| Crystal | System | Functional | Remark | Net s spin on the atom (in its PAW sphere) [electrons] |
|---|---|---|---|---|
| amorphous InGaZnO4 | H atom (neighbours Ga at 1.64 Å (which has 4 O), In at 2.07 Å (5 O); nearest O at 2.49 and 2.49 Å) at an O vacancy holding one H (charge 0; as H on metal; the missing O was bonded to 2 In, 1 Ga and 1 Zn; nearest metals Ga at 2.1 Å, In at 2.2 Å, Zn at 2.3 Å, In at 2.3 Å and Zn at 3.3 Å) | HSE06 on r2SCAN geometries | a learned potential made the glass; the structure isn't a minimum in HSE06; it may ionize in a larger cell; this form is never the stable one in HSE06 | 0.007 |